| compound | case | theory | remark | effective activation energy of defect diffusion, charge state +1, 100 to 400 °C [eV] |
|---|---|---|---|---|
| H_i in amorphous InGaZnO₄ with a low mass density of 5.53 g/cm³ | mean over samples | HSE06 (relaxed in HSE06) + transition-state theory with r²SCAN prefactors | a learned potential made the glass; the activation energy is too high, to judge by measurements | 1.29 |